Computed values

1. copper titanium tantalum oxide Cu3TiTa3O11 (R-3c, rhombohedral): r2SCAN+U enthalpy of formation -2.5 eV/atom
2. magnesium molybdenum nitride MgMoN2 (P6_3/mmc, hexagonal): HSE06 theoretical E_g^dir 2.44 eV, theoretical E_gap with SO coupling 1.21 eV, density 6.48 g/cm3, energy relative to the most stable decomposition products -234 meV per atom
3. Hf8 O32 Sb1 Zr7 (Cmm2, orthorhombic): r2SCAN density 8.25 g/cm3, energy relative to the most stable decomposition products 56 meV per atom, cohesive energy E_c 7.41 eV/atom
4. Al4 In4 S5 Se3 (Cc, monoclinic): HSE06 theoretical VBM–CBM gap 2.2 eV
5. calcium titanium oxide Ca2TiO4 (P2_1/c, monoclinic): r2SCAN net spin moment 0.0 μ_B/atom
6. Ba1 Ge3 O9 Sr2 (P-1, triclinic): r2SCAN atomic volume 16 Å3/atom
7. nickel vanadium oxide NiV3O6 (R-3, rhombohedral), (0001) face: r2SCAN E_vac − E_F 3.9 eV
8. titanium copper oxide Ti2Cu2O (P-3m1, trigonal), (0001) face: r2SCAN specific surface energy 1.4 J/m2
9. strontium scandium tungsten antimonide SrSc2W4Sb (Cmcm, orthorhombic): r2SCAN net spin moment 0.0 μ_B/atom
10. Ba2Pd3PtTl2In2 (P-4m2): r2SCAN atomic volume 25 Å3/atom
11. RbYMnTe3 (Cmcm): r2SCAN+rVV10 atomic volume 34 Å3/atom
12. V3S (P42/nbc): r2SCAN net spin moment 0.0 μ_B/atom
13. Ba1 Cs2 Ga4 O32 Sb8 Zn4 (P-4, tetragonal): r2SCAN atomic volume 13 Å3/atom
14. Na5Ir4O12 (P-1): r2SCAN enthalpy of formation -1.2 eV/atom
15. HfAuAl intermetallic (F-43m, cubic), (111) face: r2SCAN (remark: may be polar) specific surface energy 1.7 J/m2
16. ScMgPd2 intermetallic (Fm-3m, cubic): r2SCAN atomic volume 17 Å3/atom
17. TiTa2Ru8Al7 (Cmmm): r2SCAN atomic volume 14 Å3/atom
18. KAlAs4 (Pnma): HSE06 theoretical E_g^dir 0.80 eV, theoretical E_gap with SO coupling 0.78 eV, density 3.89 g/cm3
19. gadolinium nickel aluminum oxide Gd3NiAlO7 (P6_3, hexagonal): r2SCAN shear modulus 74 GPa, E 185 GPa
20. calcium lead selenide Ca3Pb4Se7 (R-3m, rhombohedral): r2SCAN+rVV10 net spin moment 0.0 μ_B/atom
21. X2-scandium monosilicate (C2/c, monoclinic): r2SCAN shear modulus 70 GPa, E 178 GPa
22. scandium thorium nitride Sc7ThN8 (P4/mmm, tetragonal): r2SCAN net spin moment 0.0 μ_B/atom
23. wurtzite magnesium telluride (P6_3mc, hexagonal): HSE06 theoretical E_g^dir 3.32 eV, theoretical E_gap with SO coupling 3.03 eV [measured: band gap = 3.49 eV (β, wurtzite, direct)]
24. nickel (Ni) (Pm-3n, cubic): r2SCAN net spin moment 0.7 μ_B/atom [measured: Ni (Fm-3m): saturation moment per atom = 0.606 μB (at absolute zero)]
25. Al1 F3 K1 O3 Ta1 (I2_12_12_1, orthorhombic): r2SCAN enthalpy of formation -3.3 eV/atom
26. strontium tantalum fluoride Sr3TaF11 (P2_1/c, monoclinic): r2SCAN+rVV10 atomic volume 14 Å3/atom
27. Li9 Na2 O30 Rb1 Si12 (C2/m, monoclinic): r2SCAN+rVV10 energy relative to the most stable decomposition products 33 meV per atom
28. Y2CF2 (P-3m1), (0001) surface: r2SCAN+D4 specific surface energy 0.5 J/m2
29. bismuth aluminum oxide Bi2Al4O9 (Pbam, orthorhombic): HSE06 theoretical E_g^dir 4.10 eV
30. chromium selenide Cr5Se8 (C2/m, monoclinic), (20-1) face: RPBE RPBE adsorption energy of H 0.44 eV, *OH adsorption energy ΔE from RPBE 0.45 eV, energy of adsorption of H minus that of OH using the Hammer–Hansen–Nørskov revised PBE (RPBE) functional 0.00 eV
31. niobium(V) chloride (NbCl5) (C2/m, monoclinic): r2SCAN+rVV10 shear modulus 8 GPa, E 20 GPa
32. Mg9Zn3GeSe13 (R3): HSE06 theoretical E_g^dir 2.36 eV